| compound | space group | case | functional | result |
|---|---|---|---|---|
| CsScS2 | R3m | - | WC | atomic volume 25 Å^3/atom |
| orthorhombic Mg3SSe2 | Immm | -2% equibiaxial strain in (001) | GGA-PBEsol | E_strain 7.528 meV atom⁻¹; average in-plane stress (tensile positive) -3.182 GPa |
| B3 BeSe | - | - | r²SCAN | atomic volume 17 Å^3/atom |
| trigonal CaTa2O6 (calcium tantalum oxide) | P-31m | - | HSE06+BSE | binding energy Eb of the lowest-energy direct exciton 1.000 eV; energy of the first bright exciton 4.418 eV; index of refraction n at a wavelength of 589 nm accounting for electron-hole attraction 2.232 |
| Ni2Si | Fm-3m | on the lattice of Ir2Si | r²SCAN | average nearest-neighbor distance 2.433 angstrom; average distance from the Ni site to its 4 nearest neighbors 2.433 angstrom |
| trigonal Ti3TaAl2N2 (titanium tantalum aluminum nitride) | P3m1 | - | r²SCAN | density of states within about 0.2 eV of the Fermi energy 0.416 states/eV per atom |
| monoclinic Zr8AgAuIn2 intermetallic | C2/m | +3% equibiaxial strain in (001) | r2SCAN+SOC | atomic volume 22 Å^3/atom |
| triclinic Br4CaCl2Li2Mg | P1 | - | r²SCAN | atomic volume 25 Å^3/atom |
| tetragonal Mg3Sn3Zn2O8 (magnesium tin zinc oxide) | P4mm | - | GGA-PBEsol | E_form -1.7 eV per atom |
| HfZrNbTe6 | P3m1 | +0.8% biaxial strain in the (0001) plane | DFT-LDA | calculated band gap Eg 0.0 eV |
| BaSr3O4 | Pm-3m | at 6 GPa | r²SCAN | calculated minimum direct energy gap 2.716 eV |
| tetragonal BeCu2GeSe4 | I-42m | - | PBEsol+D3(BJ) | density of states within about 0.4 eV of the Fermi energy 0.180 states/eV per atom |
| tetragonal Ge2Si | I-4m2 | - | GLLB-SC | calculated minimum direct energy gap 0.863 eV |
| tetragonal AgBHg2Se4 | I-4 | +1.6% equibiaxial strain in (001) | GGA-PBEsol | lowest optical-branch frequency at the BZ center (negative for an imaginary mode) 16.52 1/cm |
| rhombohedral BaVF6 (barium vanadium fluoride) | R-3m | - | AM05 | E_form -3.4 eV per atom |
| CrB-type GaSc | - | - | r2SCAN+D3(BJ)-ATM | density of states within about 0.2 eV of the Fermi energy 0.770 states/eV per atom; mean Fermi velocity ⟨vF⟩ 3.233 10⁵ m/s; polarization-averaged intraband plasma energy 3.621 eV; direction-averaged ρλ 13.82 10⁻¹⁶ Ω m² |